First-principles data

Q: What does HISS give for a (100)-oriented surface of tetragonal BiIn3Te4 (No. 139) (d_slab = 15.6 Å) (remark: doubtful: it includes the strain energy of another functional's geometry)?
A: The E_surf is 0.24 J/m².

Task: estimate the PET-OMAD-S (machine-learned potential) result for a neutral vacancy on the hafnium sublattice in monoclinic ZrHfAs2S2 (No. 5) (30-atom cell, chemical potentials of the pure elements).
Answer: E_f 5.50 eV

Task: estimate the GGA-PBEsol result for Sn substituting for In (site 2 of 3) in In5GaSb6 (P1) (1 in 15).
Answer: lattice parameter a 6.469 Å, b 7.888 Å, unit cell dimension c 9.174 Å, average of the 4 shortest interatomic distances from the doping site 2.858 Å and volume change per atom 0.717 %

Task: estimate the optB88-vdW result for In3GaAs2Sb2 (Pmm2).
Answer: calculated occupied-unoccupied gap 0.000 eV

Task: estimate the PET-OMAD-S (machine-learned potential) result for Al substituting for Ga (next to 8 Ga, 2 Mg and 2 Zn) in MgZnGa6 (P4/mmm) (1 in 24).
Answer: ΔE_sub 0.02 eV

Task: estimate the r²SCAN result for the (001) surface of Co4Ni (Immm) (12.2 Å film).
Answer: total magnetic moment per atom 1.60 μB/atom

Task: estimate the r²SCAN result for a two-dimensional crystal of WNb3Te8.
Answer: E_form -0.39 eV atom⁻¹

Task: estimate the MACE-MPA-0 (machine-learned potential) result for orthorhombic InHf3P (No. 63).
Answer: volume 20.7 A^3/atom

Task: estimate the HSE result for monoclinic Sn5Pd2La4 (No. 12) (remark: doubtful: it includes the strain energy of another functional's geometry).
Answer: E_form -1.00 eV atom⁻¹

Task: estimate the r²SCAN result for a (010)-oriented surface of monoclinic CaSr5O6 (No. 12) (d_slab = 5.4 Å).
Answer: electron affinity (EA) 1.35 eV

Q: What does GGA-PBEsol give for a (100)-oriented surface of tetragonal U2SbN2 (No. 139) (d_slab = 3.8 Å)?
A: The nearest-neighbor distance averaged over all atoms is 2.331 Å, the height difference between the highest and lowest nuclei in the film is 3.352 Å and the separation of the closest pair of atoms is 2.148 Å.

Q: What does r²SCAN give for a (010)-oriented surface of monoclinic CaH2PbO2Br2 (No. 8) (d_slab = 7.8 Å)?
A: The E_surf is 0.38 J/m².

Task: estimate the GGA-PBEsol result for the (11-20) surface of YZr3C2S2 (P3m1) (6.9 Å film).
Answer: E_surf 2.18 J/m²

Task: estimate the r²SCAN+rVV10 result for a (11-20)-oriented surface of trigonal KGeO6I (No. 149) (d_slab = 5.0 Å).
Answer: calculated minimum direct energy gap 1.728 eV

Task: estimate the HSE result for gallium-site zinc in tetragonal WGaInO6 (No. 113) (1 of 4 replaced) (remark: doubtful).
Answer: net magnetic moment of the simulation cell (spin only) 0.000 μ_B and maximum local spin moment 0.001 μ_B

Q: What does GGA-PBEsol give for a (110)-oriented surface of tetragonal Ga4Co5Cr (No. 123) (d_slab = 6.0 Å)?
A: The near-Fermi-level density of states (DOS, window half-width ≈ 0.2 eV) is 0.914 states/eV per atom, the DOS spin polarization near EF is 20.41 % and the maximum local spin moment is 1.946 μ_B.

Q: What does r²SCAN give for a neutral vacancy on the germanium sublattice in hexagonal Nb2Zr3Ge3 (No. 193) (32-atom cell, chemical potentials of the pure elements)?
A: The E_f is 3.91 eV.

Q: What does HSEsol give for orthorhombic Fr5Br4I (No. 71)?
A: The electron effective mass m* is 0.34 m₀.

Q: What does HSE give for monoclinic Ni3GeSi2 (No. 11) (remark: doubtful: it includes the strain energy of another functional's geometry)?
A: The E_form is -0.39 eV atom⁻¹.

Q: What does PET-OMat-S (machine-learned potential) give for monoclinic Bi2Ga2Ni4ZrHf3 (No. 5)?
A: The Hill shear modulus is 70.08 GPa, the E_Hill is 176.5 GPa, the ω_max(Γ) of the simulation cell is 243.7 1/cm, the isotropic Poisson ratio (VRH) is 0.259, the polycrystalline longitudinal sound velocity is 4.529 km/s and the transverse sound velocity vt of the polycrystalline aggregate is 2.582 km/s.

Task: estimate the LAK result for tin-site bismuth (site 2 of 2) in rhombohedral SnSiGe2 (No. 160) (1 of 8 replaced).
Answer: near-Fermi-level density of states (DOS, window half-width ≈ 0.4 eV) 0.165 states/eV per atom

Q: What does HSEsol give for a sheet of HfZrS3Se (C2/m) (5 layers)?
A: The ionization energy is 6.65 eV.

Q: What does r²SCAN give for orthorhombic MoTiV2O8 (No. 71)?
A: The near-Fermi-level density of states (DOS, window half-width ≈ 0.4 eV) is 0.382 states/eV per atom, the DOS spin polarization near EF is 97.51 % and the maximum local spin moment is 1.234 μ_B.

Task: estimate the LAK result for Ti substituting for Ni in B2 NiAl (Pm-3m) (1 in 16).
Answer: near-Fermi-level density of states (DOS, window half-width ≈ 0.4 eV) 0.467 states/eV per atom, DOS spin polarization near EF -11.79 %, net magnetic moment of the simulation cell (spin only) 3.196 μ_B and maximum local spin moment 1.044 μ_B

Q: What does BLYP give for the (11-20) surface of Pt2Zn4AlSi (P-6m2) (10.4 Å film)?
A: The work function Φ is 4.11 eV.

Task: estimate the r²SCAN result for MgGe2O3 (C2/m).
Answer: ρ 4.196 g/cc, nearest-neighbor distance averaged over all atoms 2.010 Å, lattice parameter a 9.064 Å, b 5.167 Å, unit cell dimension c 7.929 Å and β (conventional cell) 112.0 degrees

Q: What does GGA-PBEsol give for silver-site palladium (site 1 of 5) in tetragonal CuAg12Au3 (No. 123) (1 of 24 replaced)?
A: The near-Fermi-level density of states (DOS, window half-width ≈ 0.4 eV) is 0.307 states/eV per atom.

Q: What does HSE give for Ruddlesden-Popper Cd2Rb3Cl7?
A: The volume is 30.7 A^3/atom.

Q: What does HISS give for Pt5NiGe4 (Amm2)?
A: The calculated energy band gap is 0.00 eV.

Task: estimate the GGA-PBEsol result for a neutral W-on-Rh antisite in WRhCo2 (Amm2) (32-atom cell).
Answer: near-Fermi-level density of states (DOS, window half-width ≈ 0.4 eV) 0.854 states/eV per atom, DOS spin polarization near EF -2.12 %, net magnetic moment of the simulation cell (spin only) 4.322 μ_B and maximum local spin moment 0.422 μ_B

Task: estimate the HSE result for a (100)-oriented surface of tetragonal Ag3MnS4 (No. 121) (d_slab = 5.6 Å).
Answer: ionization energy 5.95 eV

Task: estimate the DFT-LDA result for a neutral nitrogen interstitial in tetragonal CaLa2CSn (No. 123) (30-atom cell, chemical potentials of the pure elements) (remark: doubtful: it includes the strain energy of another functional's geometry).
Answer: E_f -1.13 eV